With r2SCAN0, we obtain for ScGaAl2N4 (space group P3m1) (-1.5% uniaxial strain along [0001], other dimensions held) a calculated lowest direct bandgap of 5.468 eV.

With revTPSS, we obtain for IrAgCu2 (space group P2/m) (remark: doubtful: it includes the strain energy of another functional's geometry) a formation energy of 0.24 eV/atom.

Calculations on BaMgAg2V2O8 (space group P-3) (+2.25% uniaxial strain along [1-100], other dimensions held) with GGA-PBEsol yield a softest optical mode frequency at q = 0 (negative if unstable) of 20.20 cm⁻¹.

Calculations on Au2Al2Se3S (space group P1) with r2SCAN meta-GGA yield a me* of 0.29 m₀.

Calculations on MnCo (space group Pmma) (at 4 GPa) with r2SCAN meta-GGA yield a softest optical mode frequency at q = 0 (negative if unstable) of 160.3 cm⁻¹.

Calculations on CsLuGaF7 (space group Amm2) with r2SCAN meta-GGA yield a calculated bandgap of 5.02 eV.

With r2SCAN+D3(BJ), we obtain for Li2GaAlO4 (space group I-4) a me* of 0.46 m₀.

With GGA-PBEsol, we obtain for SrMg2InSn (space group I4mm) an electrical resistivity at 300 K of 15.3 uOhm cm.